Computed values

Formula; Space group; Case; Functional; Calculated Eg^dir [eV]
GaInSe2; R3m; -0.8% isotropic strain within the (0001) plane; r2SCAN+D3(BJ); 0.928
Si2CO2; I-4m2; -; r2SCANh; 4.079
Al2BiLaO6; R32; -; LDA; 2.380
MgCdZn2O4; Amm2; -; HSE06@PBE; 2.286